crystal  space group  functional  E_form [eV/atom]
HfTi₃Ta₄Ge₄  I4mm  r2SCAN+SOC  -0.51